DFT results

Calculations on 1L-MoSe2 on 1L-WSe2 (R-type, AbA BcB) (stacking listed bottom to top, anions in uppercase, strained to a common in-plane lattice constant, symmetric dual-gate doping, electronic temperature 300 K, fixed atomic positions) with DFT (LDA) (remark: not checked against measurements) yield a share of the carriers on layer 1 from the bottom with 3×10¹³ holes per cm² of 0.51, a share of the carriers on layer 2 from the bottom with 3×10¹³ holes per cm² of 0.49, a share of the carriers on layer 1 from the bottom with 1×10¹³ holes per cm² of 0.51, a share of the carriers on layer 2 from the bottom with 1×10¹³ holes per cm² of 0.49, a share of the carriers on layer 1 from the bottom with 0.3×10¹³ holes per cm² of 0.51 and a share of the carriers on layer 2 from the bottom with 0.3×10¹³ holes per cm² of 0.49.

With r²SCAN+rVV10, we obtain for cadmium-doped wurtzite ZnO (25% of cation sites) (unstressed, disorder represented by a single Zn36Cd12O48 quasirandom cell) (remark: this method missed its lab check) an optical permittivity perpendicular to c of 5.05 and an optical permittivity along c of 5.06.